Crystal; Symmetry; System; Method; Remark; Result
Pt2Si; P31m; -; MS-PBEl; -; mean density of states in a window of roughly ±0.4 eV centred on EF 0.211 states/eV per atom
Cu4Ge; I4/m; -; r²SCAN; -; mean density of states in a window of roughly ±0.4 eV centred on EF 0.252 states/eV per atom
Zr3Sn; Pm-3m; -; PBEsol+SOC; -; mean density of states in a window of roughly ±0.4 eV centred on EF 1.263 states/eV per atom
Ta4Nb2Si2C7P; P3m1; distant pair; GGA-PBEsol; -; mean density of states in a window of roughly ±0.4 eV centred on EF 0.424 states/eV per atom
Pu3Al; P4mm; Sn dopant on an Al site, substitution level 1/8; TASK; -; "mean density of states in a window of roughly ±0.4 eV centred on EF 1.871 states/eV per atom; spin polarization near EF -1.66 %; total magnetic moment per cell 0.286 μB; maximum spin magnetic moment on a single atom 5.057 μB"
CsCl-type TiRu; -; Rh dopant on a Ru site, substitution level 1/16; HSE; -; mean density of states in a window of roughly ±0.4 eV centred on EF 0.206 states/eV per atom
NbIr2Co; P4/mmm; Mn substituting for Co, 1 in 8; r²SCAN; doubtful; "mean density of states in a window of roughly ±0.4 eV centred on EF 0.532 states/eV per atom; spin polarization near EF -3.17 %; total magnetic moment per cell 4.25 μB; maximum spin magnetic moment on a single atom 3.459 μB"
Pt4SSe4Te3; Cm; neutral S-on-Pt antisite (next to 5 Se and 1 Te), calculated in a cell of 24 atoms; BEEF-vdW; -; mean density of states in a window of roughly ±0.4 eV centred on EF 0.301 states/eV per atom
NbRu2Pt; P4/mmm; Ta substituting for Nb, 1 in 8; HSE; -; mean density of states in a window of roughly ±0.4 eV centred on EF 0.504 states/eV per atom
Ca2Ga2Al5; P4/mmm; -; r²SCAN; -; mean density of states in a window of roughly ±0.4 eV centred on EF 0.305 states/eV per atom
Ca3Au9Sn2; C2/m; -; r2SCAN-L; -; mean density of states in a window of roughly ±0.4 eV centred on EF 0.368 states/eV per atom
A15 Ta3Sn; -; -; GGA-PBEsol; -; mean density of states in a window of roughly ±0.4 eV centred on EF 1.002 states/eV per atom
LaYPS; R3m; -; rev-vdW-DF2; -; mean density of states in a window of roughly ±0.4 eV centred on EF 0.340 states/eV per atom
Mn3ZnC2; P63/mmc; neutral C-on-Zn antisite, 48-atom cell; HSE12; -; "mean density of states in a window of roughly ±0.4 eV centred on EF 0.230 states/eV per atom; spin polarization near EF -6.60 %; total magnetic moment per cell 63.89 μB; maximum spin magnetic moment on a single atom 3.044 μB"
Ta5NbW6; Immm; -; r²SCAN; -; mean density of states in a window of roughly ±0.4 eV centred on EF 0.746 states/eV per atom
In5Al; Cmmm; neutral H interstitial, calculated in a cell of 36 atoms; rev-vdW-DF2; -; mean density of states in a window of roughly ±0.4 eV centred on EF 0.442 states/eV per atom